Formula  Case  Theory  Remark  Fraction of the added charge held by layer 1 from the bottom with the stack doped to 1×10¹³ electrons per cm²  Fraction of the added charge held by layer 2 from the bottom with the stack doped to 1×10¹³ electrons per cm²  Fraction of the added charge held by layer 3 from the bottom with the stack doped to 1×10¹³ electrons per cm²  Fraction of the added charge held by layer 1 from the bottom with the stack doped to 3×10¹³ electrons per cm²  Fraction of the added charge held by layer 2 from the bottom with the stack doped to 3×10¹³ electrons per cm²  Fraction of the added charge held by layer 3 from the bottom with the stack doped to 3×10¹³ electrons per cm²
a 3-layer stack of H-MoTe2 in AbA BcB CaC stacking  sites lettered from the bottom, anions in capitals, doped by two symmetric gates, carriers at 300 K, atoms held fixed  rev-vdW-DF2 with spin-orbit coupling  not checked against measurements  0.41  0.43  0.17  0.40  0.40  0.20